First-principles data

crystal, system, method, remark, E(adsorbate/surface) − E(surface) − ½E(Al2Cl6) [eV]
AlCl3 on bare TiO2 anatase (101), "intact molecule, surface coverage 0.86 nm^-2", HSE06-D3//r2SCAN+rVV10, not checked against measurements, -2.15